Computed values

the gas-phase abstraction Sn(CH3)4 + NH2 → Sn(CH2)(CH3)3 + NH3 by CCSD(T)//ωB97X-D3(BJ) (remark: the same calculation in ωB97M-V missed its lab check on activation energies; its basis overbinds saddles with such heavy atoms, so the barrier is probably too low) => activation enthalpy at 298 K (from separated reactants, doublet path) 34.7 kJ/mol
the gas-phase silylation Ta(CH3O)5 + Si2H6 → Ta(CH3O)4(SiH3) + SiH3OCH3 by r2SCAN-D4//ωB97X-D3(BJ) (remark: not checked against measurements) => activation enthalpy at 298 K (from separated reactants, singlet path) 75.4 kJ/mol